Within r2SCAN meta-GGA, N on O's site with added H near the interface of amorphous HfO2 on amorphous In2O3 (0.6 Å into the amorphous In2O3 from interface 1) (remark: one site in one model; a metastable level in HSE06; the glass itself may hold the carrier; the passivant doesn't stay bonded at the defect; includes a wider rearrangement of the stack; its depth differs with its charge; the same calculation in HSE06 missed its lab check) is found to have a Fermi level above the amorphous In₂O₃ VBM at which charge states +2 and +1 have equal formation energy of 0.90 eV.
A surface O atom (bonded to 2 H and Al; donating an H bond to O; 0.3 Å below the adsorbate-free surface's top heavy atom) beside intact adsorbed EtOH on hydroxylated α-Al₂O₃(0001) surface with 5.1 terminal and 5.1 bridging OH groups per nm² (adsorption density 0.73 nm⁻²) was studied in r²SCAN+rVV10 (remark: a bond of the surface opens), where its distance from O to its nearest bonded H neighbour equals 0.97 angstrom, its longest O–H bond length equals 1.02 angstrom, its r(O-Al) equals 1.93 angstrom and its H···A contact length of the donated hydrogen bond (A = O) equals 1.60 angstrom.
Within ωB97M-V/SMD//B3LYP-D4, the breaking of the Ga-N bond in a cluster model of GaN, Ga(OH)F(H₂O)-NHGa(OH)₂(H₂O), on reaction with F⁻ in the aqueous phase (with 3 extra explicit water molecules and 1 M etchant, route where the new group first attaches to the metal) (remark: this method missed its lab check; the change with temperature is unreliable; the metal has fewer neighbors than in many solids, so may react far more easily than its film; the metal may hold too few waters; ωB97M-V's barriers on metals are below measured ones; forms with a further bridge, which can be much lower, were left out) is found to have a Gibbs free energy barrier at 80 °C (largest rise from the reactants or any preceding minimum) of 56.7 kJ mol⁻¹ and a log10(k_Eyring/s⁻¹) per bond at 80 °C with 1 mol/L etchant of 4.5.
Within r²SCAN ΔSCF on r²SCAN+rVV10 geometries, a Si atom (in SiH3; bonded to 3 H, and to O of the surface) of the adsorbed product of the step O-H* + SiH3(NiPr2) → O-SiH3* + HNiPr2 on hydroxylated wz-ZnO(0001) (5.6 μ-OH nm⁻²) (adsorption density 0.92 nm⁻²) (remark: its lab check passed, but had no case like this; the slab has an unscreened polarization field; the slab's own field lowers the top's lines by roughly 0.2 eV against the substrate's; the product may have lower forms) is found to have a Si 2p3/2 binding energy (referenced to the vacuum level of the adsorbate-free surface, calibrated to one measured line) of 104.62 eV.
Within r²SCAN on r²SCAN+rVV10 geometries, a C atom (in C9H17HfN2; bonded to 3 H and N; C-N 1.45 Å; one of 3 alike) of reacted HfCp(NMe2)3 (split into C9H17HfN2 (on O) and C2H6N (on Sn)) on clean rutile-SnO₂(110) slab (adsorption density 0.78 nm⁻²) (remark: other products may be lower) is found to have a ground-state QTAIM charge of C of 0.36 e, a net Bader charge of the core-ionized carbon atom, core-hole charge included of -0.72 e, a ΔN_Bader of the adsorbate (core-hole state minus ground state, overestimates charge transfer) of 0.24 and an initial-state C 1s CLS range over like atoms (max − min) of 0.64 eV.
Within rev-vdW-DF2, parallel two-layer GaS with the top layer sliding from BccB to CaaC over an AbbA bottom layer (vertical pressure P_z = 1 GPa, site labels in bottom-up order, uppercase anions) (remark: not checked against measurements; this method probably binds layers somewhat too strongly) is found to have a sliding energy barrier of 21.15 meV per unit cell and an area-normalized sliding barrier of 1.884 meV Å⁻².
Within HSE06 on r²SCAN+rVV10 geometries, the P21/c monoclinic phase of HfO₂ with La dopants at 6.25% of cation sites and charge-neutralizing O vacancies at 1.56% of sites (polar-phase (001) in-plane lattice, ε_∥ = -3%, this phase in its lowest-energy epitaxial orientation, single quasirandom Hf₃₀La₂O₆₃ supercell) (remark: not checked against measurements) is found to have a ΔE_HOMO relative to the polar Pca2_1 film, aligned at the anions of -0.04 eV and a CBO with respect to the polar Pca21 film, aligned at the anions of -0.09 eV.
A palladium interstitial defect (Pdᵢ) in tetragonal perovskite lead titanium oxide was studied in r²SCAN with HSE06 band edges (remark: a lower state may be missing; a further charge may be stable), where its upper limit of the stable charge-state range equals 2 e and its lowest value of q among the stable charge states equals 0.00 e.
SiH₃CH₃ adsorbed at 13.4 Si nm⁻² precoverage on the Ni-terminated δ-Ni₂Si(100) surface (axes b<a<c) (1.05 nm² surface supercell) was studied in RPBE//rev-vdW-DF2 (remark: the same calculation in rev-vdW-DF2 missed its lab check on clean surfaces), where its adsorption energy (negative values indicate binding) equals 0.19 eV.
A strontium–niobium defect pair (SrHf–NbHf) in monoclinic hafnium dioxide (P2₁/c, no. 14) (charge 0, spin 1/2, about C1 symmetry, nucleus: Sr with 7 O at 2.33 to 2.47 Å, part of the defect, 2.37 Å from the atom with the most spin) was studied in DD-PBE0 on HSE06 geometries (remark: this charge is never the stable one), where its net spin within the atom's Voronoi cell equals 0.017 electrons.
Within r²SCAN+rVV10, the Ir(111)/Pca2_1-Hf₀.₅Zr₀.₅O₂(111)/Ir(111) junction in short circuit (6 cation planes thick, ordered alloy, fcc Ir strained to fit the film, abrupt single-domain model, polarization counted from cubic fluorite, with 1/2 H added for each outermost cation at its top interface, polarized away from the top interface, at the interface that the polarization points toward) (remark: not checked against measurements) is found to have a d_int (last cation plane of the film to first plane of the electrode) of 2.77 angstrom, a buckling of the interfacial electrode plane of 0.15 angstrom, an electrode Bader charge (half nearest the interface) of -1.35 e/nm², a mean O Bader charge (outermost O sites of the film) of -1.24 e and a maximum vertical offset Δz of the film's O from its outermost cations (positive toward the electrode) of 0.79 angstrom.
Within PBEsol on r²SCAN+rVV10 geometries, an orthorhombic (Pca2_1) ZrO₂(001) ferroelectric capacitor with B-terminated TiB₂(0001) electrodes at zero bias (8-cation-layer monodomain film, abrupt interfaces, AlB₂-type TiB₂ electrodes strained to match, cubic fluorite as the polarization reference) (remark: not checked against measurements) is found to have an out-of-plane E-field in the film (negative if depolarizing) of 3.6 MV/cm.
a lone Ag adatom on stepped Hf(0001) at the B step (triangular microfacet) was studied in DFT (PBEsol), where its nearest-neighbor Hf distance at the step foot equals 2.81 angstrom and its magnitude of the Hirshfeld spin moment at the step's foot equals 0.00 μ_B.
Within rev-vdW-DF2, the band of the O-H stretch of weakly hydrogen-bonded OH bonded to Si (the lower in wavenumber of 2 such; one mode per cell) at the reacting site before the step O-H* + HfCp(NMe2)3 → O-Hf(NMe2)3* + CpH on Q³ α-cristobalite SiO₂(101) surface (4.9 SiOH nm⁻²) (1.6 nm² supercell) is found to have a d_avg of the bonds involved in the stretching mode of 0.981 angstrom.
Within HSE06 band edges on the r²SCAN+rVV10 line-up, a shorted capacitor of tetragonal (P4mm) PbTiO3 (001) on SrO-ended SrRuO3(001) and under Pd(001) (17 cation planes thick, ending in TiO2, cubic perovskite SrRuO3 and fcc Pd strained to fit the film, abrupt single-domain model, polarized away from the top interface) (remark: this method missed its lab check; carriers spilled into the film in r2SCAN+rVV10, so barriers and fields reflect a pinned band edge, not the interface) is found to have an n-type SBH (polarization away from the interface) of 1.43 eV, an n-type SBH (polarization into the interface) of 0.11 eV, a hole barrier height for polarization directed away from the interface of 1.45 eV and a hole barrier Φ_h at the interface with positive bound polarization charge of 2.77 eV.
interstitial O near the a-La₂O₃/a-SiO₂ interface (depth 5.3 Å in a-La₂O₃ from interface 1, q = +2: 3 La and 1 O neighbours, q = -2: 4 La neighbours, E_F = E_VBM(a-La₂O₃), referenced to gas-phase O₂) was studied in r2SCAN meta-GGA (remark: one site in one model; includes a wider rearrangement of the stack; the defect moves or rebonds away from this site; not checked against measurements), where its formation energy of the -2 charge state equals 1.24 eV.
A Zn atom (bonded to 4 O; 2.34 Å from the defect) at interstitial H (charge -1; as a hydroxyl; nearest metals Zn at 2.3 Å, Zn at 2.4 Å, In at 2.4 Å, Zn at 2.5 Å and Ga at 3.3 Å) in In-Ga-Zn oxide (amorphous, 2:1:2 metal atomic ratio) was studied in LAK on r²SCAN geometries (remark: such values missed their lab check; a learned potential made the glass; it may ionize in a larger cell; metals trap two of the electrons, and in HSE06 such forms are almost never as stable as charge +1), where its QCC C_Q for Zn-67 equals -14.8 MHz.
the reaction AlCpI2* → AlI2* + (Cp)* on Al-terminated NiAl(100) was studied in harmonic transition-state theory on RPBE//rev-vdW-DF2, where its log10 of the fraction of gas-phase collisions with the surface that lead to reaction at 300 °C equals 0.0.
Within r²SCAN on r²SCAN+rVV10 geometries, intact adsorbed SiMe3(NMe2) on adsorbate-free Pt (111) facet (adsorption density 0.94 nm⁻²) is found to have an electron work function (EWF) with adsorbate of 4.22 eV.
Within r²SCAN on HSE06 geometries, Al on Ga's site next to interstitial F in wurtzite GaN (P63mc) (charge 0, spin 1/2, about Cs symmetry, nucleus: N with 3 Ga at 1.88 to 1.94 Å and 1 F at 2.10 Å, with the most spin) (remark: this charge is never the stable one; in a test radical the isotropic part was over 25% off the all-electron value) is found to have a ¹⁴N isotropic hyperfine coupling constant of 58.6 MHz and a nitrogen-14 anisotropic hyperfine parameter (A∥ − a)/2 of 39.2 MHz.
Within harmonic transition-state theory on optB88-vdW//rev-vdW-DF2, the reaction RhCl(PF3)2* → Rh(PF3)2* + Cl* on Rh(211) precovered with 4.5 Si per nm² (1.78 nm² cell) (remark: the same calculation in rev-vdW-DF2 missed its lab check on clean surfaces' barriers; the barrier may be far too high, as the path may not begin at the reactant's lowest pose; the barrier may be far too high, as the top wasn't joined to the reactant; no saddle, as the path falls straight to the products; may be too fast, as any rise to the separated fragments isn't counted) is found to have a log10 of the fraction of gas-phase collisions with the surface that lead to reaction at 300 °C of 0.0.
A Zn atom (bonded to 4 O; 2.32 Å from the defect) at two interstitial H from a split H2 (charge 0; as one H on metal and a hydroxyl; the metals nearest to either H are Zn at 1.7 Å, Zn at 1.7 Å, Zn at 2.3 Å, Zn at 2.4 Å and Zn at 2.6 Å) in amorphous In-Zn oxide (In:Zn = 1:5) was studied in r2SCAN meta-GGA (remark: such values missed their lab check; a learned potential made the glass), where its QCC C_Q for Zn-67 equals -15.9 MHz and its quadrupolar asymmetry equals 0.12.
Within r²SCAN on HSE06 geometries, a nitrogen–carbon defect pair (NB–CB) in h-boron nitride (P6₃/mmc, no. 194) (at the measured lattice, charge 0, spin 1/2, about C1 symmetry, nucleus: N with 2 N at 1.40 to 1.41 Å, part of the defect and with the most spin) is found to have a quadrupolar coupling constant C_Q for nitrogen-14 of 4.47 MHz and a net spin within the atom's Voronoi cell of 0.649 electrons.
a parallel bilayer of Bi2Se3 in AbCaB CaBcA stacking (site order: bottom to top, uppercase = anion) was studied in r²SCAN+rVV10, where its vertical distance between the nearest atomic planes of adjacent layers equals 2.822 angstrom, its interlayer shear mode of rigid layers equals 12.5 cm-1 and its ω_LBM (rigid layers) equals 18.0 cm-1.